DFT-HSE06 run on cubic PdMnFe2 (Fm-3m, cubic), at 15 GPa finished: theoretical band gap = 0.0 eV
DFT-HSE06 run on tetragonal Cu2Ti2GeSiSb2 (P-4m2, tetragonal) finished: theoretical band gap = 0.0 eV
SOGGA11-X run on trigonal Si5Ge6C (P3m1, trigonal), +1.5% uniaxial strain along [0001] (remark: doubtful) finished: theoretical band gap = 1.0 eV
HSE12 run on rock-salt ScN (Fm-3m), +1.5% biaxial strain in the (110) plane finished: theoretical band gap = 1.2 eV [measured: unstrained ScN (Fm-3m): band gap = 0.9 eV]
DFT-PBEsol run on In4Al2PSb5 (P3m1) finished: theoretical band gap = 0.0 eV
DFT-PBEsol run on trigonal PdMn5 (P-3m1, trigonal) (remark: doubtful) finished: theoretical band gap = 0.0 eV
DFT-HSE06 run on hexagonal LaB4C4 (P-6m2, hexagonal) finished: theoretical band gap = 0.0 eV
WC run on A15 Nb finished: theoretical band gap = 0.0 eV [measured: Nb (phase not stated): band gap = 0 eV (a metal, no gap)]
r2SCAN+rVV10 run on rhombohedral SnSi5C6 (R3, rhombohedral), -1% uniaxial strain along [0001] finished: theoretical band gap = 2.8 eV
DFT-HSE06 run on tetragonal NiAg9Ta2 (P4/mmm, tetragonal), on the lattice of Ta2Pt9Ni finished: theoretical band gap = 0.0 eV
DSH run on cubic Hg3BeS4 (P-43m, cubic), at 0.5 GPa finished: theoretical band gap = 1.4 eV
DFT-HSE06 run on monoclinic CdGa2Ni6 (C2/m, monoclinic) finished: theoretical band gap = 0.0 eV